{"formula": "MgAuAg3", "sg": "Cmcm", "case": "(010) surface, 10.4 Å film", "xc": "EAM (force field)", "γ_surf [J m⁻²]": 1.0}
{"formula": "cubic TiCoNiGa", "sg": "No. 216", "case": "(110) face, t_film = 8.2 Å", "xc": "MACE-MPA-0 (machine-learned potential)", "γ_surf [J m⁻²]": 1.8}
{"formula": "RuAl6", "sg": "Cmcm", "case": "Fe substituting for Ru, 1 in 4", "xc": "HSE06", "density of states within about 0.4 eV of the Fermi energy [states/eV per atom]": 0.229}
{"formula": "ordered WS1.5Te0.5", "case": "vanadium-on-W substitution (next to 5 S and 1 Te) in a sheet, 1 out of 12", "xc": "HSE06", "energy of substitution [eV]": -0.2}
{"formula": "monoclinic CuIrS2", "sg": "No. 12", "case": "(001) face, t_film = 12.2 Å", "xc": "SCAN+rVV10", "remark": "doubtful: it includes the strain energy of another functional's geometry", "γ_surf [J m⁻²]": 1.0}
{"formula": "monoclinic AgInSn3", "sg": "No. 12", "case": "(001) face, t_film = 17.4 Å", "xc": "v2-sregTM", "density of states within about 0.2 eV of the Fermi energy [states/eV per atom]": 0.470}
{"formula": "NaCl-type thulium monoarsenide", "xc": "OFR2", "density of states within about 0.2 eV of the Fermi energy [states/eV per atom]": 3.205, "mean Fermi speed [10⁵ m/s]": 1.086, "spin polarization near the Fermi level [%]": -85.86, "largest on-site spin moment [μ_B]": 1.576}
{"formula": "MoWS2Te2", "sg": "P-6m2", "case": "Nb substituting for Mo, 1 in 4", "xc": "SevenNet-l3i5 (machine-learned potential)", "remark": "doubtful: it includes the strain energy of another functional's geometry", "energy of substitution [eV]": -0.4}